{"compound": "w-AlN", "system": "C atom occupying a N lattice site complexed with a vacant Al site, charge -1, spin 1/2, about Cs symmetry, nucleus: Al with 4 N at 1.80 to 1.91 Å, 3.79 Å from the atom with the most spin, mean of 2 alike", "method": "HSE06", "remark": "this charge is never the stable one; the isotropic part lacks core polarization", "aluminum-27 A-tensor principal value closest to zero [MHz]": -2.34, "intermediate-magnitude principal value of the ²⁷Al hyperfine tensor [MHz]": -3.12, "largest-magnitude principal component of A(²⁷Al) [MHz]": -3.34}
{"compound": "corundum (Al2O3)", "system": "Cr atom occupying an Al lattice site, charge 0, spin 3/2, about C3 symmetry, nucleus: Al with 6 O at 1.84 to 1.98 Å, 3.26 Å from the atom with the most spin, mean of 3 alike", "method": "HSE06", "remark": "the isotropic part lacks core polarization", "aluminum-27 A-tensor principal value closest to zero [MHz]": 2.12, "intermediate-magnitude principal value of the ²⁷Al hyperfine tensor [MHz]": 2.19, "largest-magnitude principal component of A(²⁷Al) [MHz]": 4.22}